At the r2SCAN meta-GGA level, the point defect Al_Ga^{×} in Li2GaAlGe2 (R3m, rhombohedral) (24-atom cell, from the pure elements) (remark: doubtful: it includes the strain energy of another functional's geometry) shows a formation energy of -0.1 eV.

At the DFT-LDA level, the point defect V_Ge^{×} (site 1 of 2) in GeSiO4 (Pmmm, orthorhombic) (36-atom cell, from the pure elements) (remark: doubtful: it includes the strain energy of another functional's geometry) shows a formation energy of 10.8 eV.

At the PET-OMat-S (machine-learned potential) level, the point defect V_C^{×} in YB2C2 (P4/mbm, tetragonal) (40-atom cell, from the pure elements) shows a formation energy of 3.3 eV.

At the DFT (PBE) level, the point defect V_Al^{×} in In2AlNSb2 (P3m1, trigonal) (24-atom cell, from the pure elements) (remark: doubtful: it includes the strain energy of another functional's geometry) shows a formation energy of 2.3 eV.

At the DFT (PBEsol) level, a neutral Cr vacancy in CrNb3S6 (P6322) (40-atom cell, from the pure elements) shows a formation energy of 1.4 eV.

At the r2SCAN meta-GGA level, the point defect V_O^{×} (site 1 of 2) in Ga3AlO6 (R3, rhombohedral) (40-atom cell, from the pure elements) shows a formation energy of 5.7 eV.

At the DFT (PBEsol) level, the point defect S_Co^{×} in shandite-type Co3Sn2S2 (28-atom cell, from the pure elements) shows a formation energy of 2.8 eV.

According to vdW-DF-cx, the point defect V_Se^{×} in SnGeS2Se2 (C2/m, monoclinic) (36-atom cell, from the pure elements) (remark: doubtful: it includes the strain energy of another functional's geometry) has a formation energy of 1.2 eV.

According to r2SCAN meta-GGA, the point defect V_W^{×} (site 1 of 2) in TaW3Si8 (Fmmm, orthorhombic) (24-atom cell, from the pure elements) (remark: doubtful: it includes the strain energy of another functional's geometry) has a formation energy of 4.6 eV.

At the DFT (PBE) level, the point defect Zn_i^{×} in Ni3Zn2O8 (P6_3mc, hexagonal) (26-atom cell, from the pure elements) shows a formation energy of -1.7 eV.

According to DFT (PBEsol), the point defect V_Cu^{×} in Cu2GaAlO4 (P-3m1, trigonal) (32-atom cell, from the pure elements) has a formation energy of 1.2 eV.

At the MACE-MPA-0 (machine-learned potential) level, the point defect V_C^{×} in Zr4CN3 (Pmmm, orthorhombic) (32-atom cell, from the pure elements) shows a formation energy of 1.8 eV.

According to PET-OMat-S+D3(BJ) (machine-learned potential), a neutral In vacancy in InN (F-43m) (32-atom cell, N-rich) has a formation energy of 6.5 eV.

At the r²SCAN+D3(BJ) level, the point defect F_i^{×} in NaAuF4 (I4/mcm, tetragonal) (24-atom cell, from the pure elements) (remark: doubtful: it includes the strain energy of another functional's geometry) shows a formation energy of 0.6 eV.

According to PET-OMAD-S (machine-learned potential), a neutral Mo vacancy in WMo3 (R-3m) (32-atom cell, W-rich) has a formation energy of 3.2 eV.

According to SevenNet-0 (machine-learned potential), a neutral S-on-Te antisite in Pt2S3Te (P3m1) (24-atom cell, from the pure elements) (remark: doubtful: it includes the strain energy of another functional's geometry) has a formation energy of -0.5 eV.

According to DFT (PBEsol), the point defect In_As^{×} (next to 1 Al and 3 In) in In2Ga2AlAs5 (R3m, rhombohedral) (40-atom cell, from the pure elements) (remark: doubtful) has a formation energy of 2.1 eV.

According to PET-MAD-S 1.6 (machine-learned potential), the point defect V_Pd^{×} (next to 9 Pd and 3 Pt) in PtPd4 (R-3m, rhombohedral) (35-atom cell, Pd-rich) has a formation energy of 1.3 eV.

According to MACE-MPA-0 (machine-learned potential), the point defect Ga_Al^{×} in GaAlN2 (C222, orthorhombic) (under -1.5% of biaxial strain in the (110) plane ({100} on the underlying cubic axes), 32-atom cell, from the pure elements) has a formation energy of 1.9 eV.

At the r2SCAN meta-GGA level, the point defect Nb_i^{×} in Ba3Sr2Ta2Nb2O15 (P3m1, trigonal) (24-atom cell, from the pure elements) (remark: doubtful: it includes the strain energy of another functional's geometry) shows a formation energy of 2.6 eV.

At the SevenNet-0 (machine-learned potential) level, the point defect V_S^{×} (site 2 of 4) in Mo3ReS8 (Pmm2, orthorhombic) (24-atom cell, from the pure elements) (remark: doubtful: it includes the strain energy of another functional's geometry) shows a formation energy of 1.8 eV.

At the DFT-LDA level, a neutral Pt vacancy in PtInAl (F-43m) (24-atom cell, from the pure elements) (remark: doubtful: it includes the strain energy of another functional's geometry) shows a formation energy of 2.2 eV.

According to WC, the point defect O_i^{×} in tetragonal LaC2 (I4/mmm, tetragonal) (24-atom cell, C-rich) (remark: doubtful: it includes the strain energy of another functional's geometry) has a formation energy of -2.8 eV.

At the DFT-LDA level, the point defect V_C^{×} in Ti4CN (Cmmm, orthorhombic) (24-atom cell, from the pure elements) shows a formation energy of 2.7 eV.